Simulation summary

compound  space group  case  functional  substitution energy [eV]
Y2HfN3  I4/mmm  La substituting for Y, 1 in 10  PBEsol  1.69